| crystal | space group | functional | E_f [eV atom⁻¹] |
|---|---|---|---|
| HfTiMo | Cmcm | DFT-PBE | -0.09 |